Calculated properties

BaSrCd4P4 (space group C2/m)
functional: GGA-PBEsol
mean interatomic distance between barium and its 6 nearest neighbouring atoms: 3.160 Å
mean interatomic distance between strontium and its 6 nearest neighbouring atoms: 3.131 Å